Calculated properties

- ordered Sn0.5Ge0.5O2 in Pmn21, uniaxial [100] strain of +1%: PW91 calculated E_gap 0.73 eV
- LiNaClBr in R3m, -1.5% biaxial strain in the (0001) plane: PBE0@PBE calculated E_gap 6.36 eV
- hexagonal-diamond germanium in P63/mmc, under +3.6% shear between [11-20] and [0001]: PBEsol0 (remark: doubtful: the step to a band edge, which was taken from another method's bands, may not hold here) calculated E_gap 0.00 eV
- Te3MoO12 in Pmm2: DFT-PBE calculated E_gap 0.00 eV
- ordered Hf0.25Ti0.75N in Cmmm, +3% biaxial (100) strain at constant perpendicular cell length: DFT-PBEsol calculated E_gap 0.00 eV
- titanium orthosilicate in P2: r2SCAN0 calculated E_gap 6.86 eV
- InAlGa2S6 in Cm, uniaxial [010] strain of +0.75%: HSE06@PBE calculated E_gap 2.49 eV
- BAs in Fm-3m: revPBE calculated E_gap 0.00 eV [measured: BAs (zincblende, F-43m): band gap = 1.82 eV]
- rhombohedral lanthanum gallate in R-3c, uniaxial [0001] strain of +1.5%: hybrid DFT (HSE06) calculated E_gap 5.02 eV [measured: unstrained LaGaO3 (orthorhombic perovskite, Pnma): band gap = 4.4 eV]
- LaYAl2O6 in I-42m, -0.8% uniaxial strain along [100]: hybrid DFT (HSE06) calculated E_gap 5.15 eV
- bismuth chloride, two-dimensional crystal, strained -2.4% along both in-plane axes: HSE06@PBE calculated E_gap 4.42 eV
- BePtO3 in Cmcm, at 4 GPa: rev-vdW-DF2 calculated E_gap 0.89 eV
- RhCu2 in I4/mmm, in the unit cell of CoCu2: DFT-PBE calculated E_gap 0.00 eV
- CSiO4 in I41md, +2.4% uniaxial strain along [110]: HSE06@PBE calculated E_gap 7.00 eV
- HfNb3N4 in Pmm2, +1.5% biaxial (010) strain at constant perpendicular cell length: DFT-PBEsol calculated E_gap 0.00 eV
- Ca2NH in P-3m1, on the lattice of Ca2NF: HSE06@PBE calculated E_gap 2.87 eV